DFT results

crystal; system; method; remark; result
Ru(0001)-(2×2) with 0.25 ML of O in hcp sites; "surface Ru atom (bonded to O and 9 Ru, and to 2 Si of the adsorbate; 1.2 Å below the adsorbate-free surface's top heavy atom) beside reacted Si2H6 (split into 2 × SiH2 (on O and Ru) and 2 × H (on Ru)), 0.99 nm⁻² coverage"; RPBE ΔSCF on r2SCAN+rVV10 geometries; "its lab check passed, but had no case like this; other products may be lower"; "Fermi-referenced Ru 3d5/2 XPS binding energy calibrated to a single measured peak 279.93 eV; ΔBE(Ru 3d5/2) vs. the substrate peak -0.07 eV"
bare, unpassivated (110) RuAl; "surface Ru atom (bonded to 6 Al and 4 Ru, and to Cl of the adsorbate; 0.1 Å above the adsorbate-free surface's top heavy atom) beside intact adsorbed HCl, 1.00 nm⁻² coverage"; PBEsol ΔSCF on r2SCAN+rVV10 geometries; "its lab check passed, but had no case like this; its calibration, in a metal, may not carry over; at best metastable, as a reacted form is lower"; Fermi-referenced Ru 3d5/2 XPS binding energy calibrated to a single measured peak 278.75 eV